Computed values

Task: estimate the SCAN result for ordered Hf0.75Zr0.25Al3 (Amm2, orthorhombic).
Answer: average DOS within approximately ±0.4 eV of the Fermi level 0.285 states/eV per atom